[r²SCAN on HSE06 geometries] hexagonal La2O3 [P-3m1], Fe on La's site, charge 0, spin 5/2, about C3v symmetry, nucleus: Fe with 4 O at 1.90 to 1.93 Å, part of the defect and with the most spin (remark: transition-metal guests' couplings missed their lab check; the orbital term is left out, and may be large): ⁵⁷Fe Fermi contact coupling = -11.4 MHz, anisotropic ⁵⁷Fe hyperfine coupling constant b (A∥ = a + 2b) = -0.02 MHz
[DD-PBE0 on HSE06 geometries] rutile GeO2 [P42/mnm], Fe on Ge's site, charge -1, spin 5/2, about D2h symmetry, nucleus: Fe with 6 O at 1.96 to 1.99 Å, part of the defect and with the most spin (remark: transition-metal guests' couplings missed their lab check; the orbital term is left out, and may be large): ⁵⁷Fe Fermi contact coupling = -20.7 MHz, anisotropic ⁵⁷Fe hyperfine coupling constant b (A∥ = a + 2b) = -0.05 MHz